r²SCAN gives V_O near the a-HfO2/a-In2O3 interface (5.0 Å into the amorphous In2O3 from interface 1, at a site bonded to 4 In) (remark: one site in one model; shallow levels aren't counted; the defect moves or rebonds away from this site; a lower structure may be missing) a charge state stable throughout the band gap of amorphous In2O3 of 2 e.